[GFN1-xTB (tight binding)] InGa₃SbP₃ (space group R3m, No. 160): longitudinal wave velocity of the polycrystalline aggregate = 4.840 km/s, polycrystalline shear wave velocity = 2.494 km/s, elastic Debye temperature θ_D = 286.6 K
[MEAM (force field)] CoCu2 (space group Fm-3m): longitudinal wave velocity of the polycrystalline aggregate = 4.801 km/s, polycrystalline shear wave velocity = 2.585 km/s, elastic Debye temperature θ_D = 356.7 K
[PBE+D3] Ga₄Sb₃P (space group P4̄3m, No. 215): longitudinal wave velocity of the polycrystalline aggregate = 4.364 km/s, polycrystalline shear wave velocity = 2.569 km/s, elastic Debye temperature θ_D = 281.7 K
[DFT-r2SCAN] cubic CsNbO₃: longitudinal wave velocity of the polycrystalline aggregate = 7.297 km/s, polycrystalline shear wave velocity = 4.347 km/s, elastic Debye temperature θ_D = 594.2 K
[PET-OMAD-S (machine-learned potential)] Sn₃GeSi₈ (space group C2, No. 5): longitudinal wave velocity of the polycrystalline aggregate = 5.503 km/s, polycrystalline shear wave velocity = 3.039 km/s, elastic Debye temperature θ_D = 352.3 K
[DFT-PBEsol] Y₂AsPO₈ (space group I4̄m2, No. 119): longitudinal wave velocity of the polycrystalline aggregate = 6.962 km/s, polycrystalline shear wave velocity = 3.618 km/s, elastic Debye temperature θ_D = 519.4 K
[RPBE] CoAu (space group P4/mmm): longitudinal wave velocity of the polycrystalline aggregate = 3.740 km/s, polycrystalline shear wave velocity = 1.615 km/s, elastic Debye temperature θ_D = 219.2 K
[DFT-PBE] KRbNiO₂ (space group Cmcm, No. 63): longitudinal wave velocity of the polycrystalline aggregate = 3.632 km/s, polycrystalline shear wave velocity = 1.988 km/s, elastic Debye temperature θ_D = 234.5 K
[GFN1-xTB (tight binding)] In₃AlGaP₅ (space group Cm, No. 8): longitudinal wave velocity of the polycrystalline aggregate = 5.228 km/s, polycrystalline shear wave velocity = 2.760 km/s, elastic Debye temperature θ_D = 317.4 K
[DFT (LDA)] Ga3PAsSb (space group Imm2): longitudinal wave velocity of the polycrystalline aggregate = 4.935 km/s, polycrystalline shear wave velocity = 2.848 km/s, elastic Debye temperature θ_D = 330.9 K
[SevenNet-0 (machine-learned potential)] B1 HfN: longitudinal wave velocity of the polycrystalline aggregate = 5.438 km/s, polycrystalline shear wave velocity = 2.610 km/s, elastic Debye temperature θ_D = 385.1 K; vs measured: Debye temperature 421 K (calorimetric)
[DFT-PBEsol] rock-salt YN (space group Fm3̄m, No. 225): longitudinal wave velocity of the polycrystalline aggregate = 7.596 km/s, polycrystalline shear wave velocity = 4.668 km/s, elastic Debye temperature θ_D = 630.8 K